{"formula": "Mo3RhAl4", "sg": "Cmmm", "case": "on the lattice of Ru3RhAl4", "xc": "LDA", "N(E) within ~0.2 eV of E_F [states/eV per atom]": 0.672}
{"formula": "PtLi₅", "sg": "P4/mmm", "xc": "LDA", "N(E) within ~0.2 eV of E_F [states/eV per atom]": 0.365}
{"formula": "Zr₃N₂", "sg": "R3̄m", "case": "+2.4% strain applied along the [11̄00] axis", "xc": "LDA", "N(E) within ~0.2 eV of E_F [states/eV per atom]": 0.521}
{"formula": "Zn2PS4", "sg": "I-42m", "case": "on the lattice of Cu2PS4", "xc": "r²SCAN+D3(BJ)-ATM", "N(E) within ~0.2 eV of E_F [states/eV per atom]": 0.414}
{"formula": "SnY₂C", "sg": "R3̄m", "xc": "HSE06", "N(E) within ~0.2 eV of E_F [states/eV per atom]": 0.233, "average electron speed at the Fermi level [10⁵ m/s]": 7.780}
{"formula": "Ru₂Ir", "sg": "I4/mmm", "xc": "MS2", "N(E) within ~0.2 eV of E_F [states/eV per atom]": 0.918, "average electron speed at the Fermi level [10⁵ m/s]": 6.019}
{"formula": "GaV₄MgC₂", "sg": "P6̄m2", "xc": "N12", "N(E) within ~0.2 eV of E_F [states/eV per atom]": 0.548}
{"formula": "Ga₂PtPdCa", "sg": "I4̄m2", "xc": "PBEsol", "N(E) within ~0.2 eV of E_F [states/eV per atom]": 0.447, "VRH shear modulus G [GPa]": 33.53, "E_VRH [GPa]": 90.29, "elastic modulus C11 [GPa]": 116.3, "elastic modulus C12 [GPa]": 77.23, "elastic modulus C13 [GPa]": 88.84}
{"formula": "V₂NbC₂", "sg": "R3̄m", "xc": "PBEsol", "N(E) within ~0.2 eV of E_F [states/eV per atom]": 0.524, "VRH shear modulus G [GPa]": 137.5, "E_VRH [GPa]": 347.9, "elastic modulus C11 [GPa]": 483.5, "elastic modulus C12 [GPa]": 114.2, "elastic modulus C13 [GPa]": 148.5}
{"formula": "CoPtO₂", "sg": "R3̄m", "xc": "PBEsol", "N(E) within ~0.2 eV of E_F [states/eV per atom]": 0.165, "average electron speed at the Fermi level [10⁵ m/s]": 6.289, "VRH shear modulus G [GPa]": 107.2, "E_VRH [GPa]": 283.8, "elastic modulus C11 [GPa]": 378.3, "elastic modulus C12 [GPa]": 173.8}
{"formula": "Al₂AgTa", "sg": "P4/mmm", "xc": "PBEsol", "N(E) within ~0.2 eV of E_F [states/eV per atom]": 0.296, "average electron speed at the Fermi level [10⁵ m/s]": 5.582, "VRH shear modulus G [GPa]": 51.84, "E_VRH [GPa]": 137.8, "elastic modulus C11 [GPa]": 283.9, "elastic modulus C12 [GPa]": 44.21}
{"formula": "Cu2GeTe3", "sg": "Imm2", "case": "-1% biaxial strain in the (010) plane", "xc": "LDA", "N(E) within ~0.2 eV of E_F [states/eV per atom]": 0.172}
{"formula": "GaZn₂Sc₃", "sg": "P3̄m1", "case": "+1.6% equibiaxial strain in (0001), other strain components zero", "xc": "r²SCAN+rVV10", "N(E) within ~0.2 eV of E_F [states/eV per atom]": 0.685}
{"formula": "Hf₄N", "sg": "Pm3̄m", "xc": "revTPSS", "N(E) within ~0.2 eV of E_F [states/eV per atom]": 0.860}
{"formula": "GaAu₂Y₃", "sg": "P4/mmm", "case": "+1.5% strain applied along the [100] axis", "xc": "PBEsol", "N(E) within ~0.2 eV of E_F [states/eV per atom]": 0.596, "strain energy per atom [meV atom⁻¹]": 1.356, "uniaxial tensile stress (negative in compression) [GPa]": 1.018}
{"formula": "CuAl2-type In2Cu", "sg": "I4/mcm", "xc": "rMS-RPBEl", "N(E) within ~0.2 eV of E_F [states/eV per atom]": 0.367}
{"formula": "RhLaAs", "sg": "I4₁md", "case": "-2.25% equibiaxial strain in (001), other strain components zero", "xc": "r²SCAN+SOC", "N(E) within ~0.2 eV of E_F [states/eV per atom]": 0.497, "strain energy per atom [meV atom⁻¹]": 16.63, "direction-averaged in-plane stress σ_ip (positive for tension) [GPa]": -5.644}
{"formula": "Zn₂CaSi₂", "sg": "I4/mmm", "xc": "PBEsol+D3", "N(E) within ~0.2 eV of E_F [states/eV per atom]": 0.212}
{"formula": "rhombohedral Bi", "sg": "R-3m", "case": "+3% uniaxial strain along [1-100], other dimensions held", "xc": "r²SCAN+rVV10", "N(E) within ~0.2 eV of E_F [states/eV per atom]": 0.074, "strain energy per atom [meV atom⁻¹]": 6.892, "uniaxial tensile stress (negative in compression) [GPa]": 2.100}
{"formula": "Pb₂HgBeAs₄", "sg": "I4̄2m", "xc": "r²SCAN+SOC", "N(E) within ~0.2 eV of E_F [states/eV per atom]": 0.082}
{"formula": "Al₃NiPtCo", "sg": "P4mm", "xc": "vdW-DF3-opt2", "N(E) within ~0.2 eV of E_F [states/eV per atom]": 0.485}
{"formula": "CoMo₂Ti₃", "sg": "P4/mmm", "xc": "PBEsol+SOC", "N(E) within ~0.2 eV of E_F [states/eV per atom]": 1.115, "largest local magnetic moment (spin contribution) [Bohr magnetons]": 0.480, "maximum on-site orbital magnetic moment (absolute value) [Bohr magnetons]": 0.026}
{"formula": "CuGeAsS", "sg": "R3m", "case": "at the lattice parameters of CuGeAsSe", "xc": "PBEsol", "N(E) within ~0.2 eV of E_F [states/eV per atom]": 0.113}
{"formula": "LaZn₃Ca₂", "sg": "P4/mmm", "xc": "WC", "N(E) within ~0.2 eV of E_F [states/eV per atom]": 0.848}
{"formula": "Pd₂Sc", "sg": "Fddd", "xc": "r²SCAN+rVV10", "N(E) within ~0.2 eV of E_F [states/eV per atom]": 0.445}
{"formula": "NiCuAg₈", "sg": "Cmmm", "xc": "PBEsol", "N(E) within ~0.2 eV of E_F [states/eV per atom]": 0.314}
{"formula": "Na2AgInSe2", "sg": "P-6m2", "xc": "MS2", "N(E) within ~0.2 eV of E_F [states/eV per atom]": 0.139}
{"formula": "Al₂AgNiRu", "sg": "I4mm", "xc": "r²SCAN+rVV10", "remark": "doubtful: the average over energy may be far from the value at the Fermi level itself, and can even change the other way", "N(E) within ~0.2 eV of E_F [states/eV per atom]": 0.373}
{"formula": "In2NP", "sg": "R3m", "xc": "r2SCAN", "N(E) within ~0.2 eV of E_F [states/eV per atom]": 0.101}
{"formula": "PbTa₃", "sg": "Cmcm", "xc": "HISS", "N(E) within ~0.2 eV of E_F [states/eV per atom]": 0.413}
{"formula": "AlCd₈", "sg": "I4/mmm", "xc": "HSE06", "N(E) within ~0.2 eV of E_F [states/eV per atom]": 0.297}
{"formula": "HfIr", "sg": "P4/mmm", "case": "on the lattice of NbIr", "xc": "vdW-DF3-opt1", "N(E) within ~0.2 eV of E_F [states/eV per atom]": 0.797, "average electron speed at the Fermi level [10⁵ m/s]": 6.460}